DFT results

## ScNb2Si2 in P4/mbm
r2SCAN meta-GGA results
Im ε_inter at ħω = 0.5 eV: 38
Im ε_inter at ħω = 0.75 eV: 14
Im ε_inter at ħω = 1 eV: 14
Im ε_inter at ħω = 1.25 eV: 19
Im ε_inter at ħω = 1.5 eV: 23
Im ε_inter at ħω = 2 eV: 23